Calculated properties

[r2SCAN] FeAg3 intermetallic in Pm-3m, No. 221 (remark: not the ground state; doubtful: it includes the strain energy of another functional's geometry): energy of mixing from Ag and Fe in the Fm-3m structure = 177.2 meV/atom